{"formula": "(112̄0) BaMoF₆ surface", "sg": "R3̄m", "case": "film 11.2 angstroms in thickness", "xc": "HSE06", "calculated band gap [eV]": 1.69}
{"formula": "La2SbTe3", "sg": "P4/nmm", "case": "(100) surface, 11.1 Å film", "xc": "HSE06", "calculated band gap [eV]": 0.00}
{"formula": "(110) L21 TiNi₂Sn surface", "case": "film 6.4 angstroms in thickness", "xc": "HSE06", "calculated band gap [eV]": 0.00, "measured": "bulk TiNi2Sn (Heusler, Fm-3m): band gap = 0 eV (a metal, no gap)"}
{"formula": "SnPtS₂Te₂", "sg": "Imm2", "xc": "r2SCAN+SOC", "calculated band gap [eV]": 0.00}
{"formula": "(112̄0) Sc₂AsSe surface", "sg": "R3̄m", "case": "film 9.5 angstroms in thickness", "xc": "HSE06", "calculated band gap [eV]": 0.00}
{"formula": "Pd2AuCu2", "sg": "C2/m", "case": "(001) surface, 12.9 Å film", "xc": "HSE06", "calculated band gap [eV]": 0.00}
{"formula": "(001) TaIrO₄ surface", "sg": "C2/m", "case": "film 12.7 angstroms in thickness", "xc": "HSE06", "calculated band gap [eV]": 1.85}
{"formula": "Co (cobalt metal)", "sg": "Fm3̄m", "case": "(111)-oriented surface, film 10.0 angstroms in thickness", "xc": "LDA", "calculated band gap [eV]": 0.00, "measured": "bulk Co (A1, Fm-3m): band gap = 0 eV (metallic, no gap)"}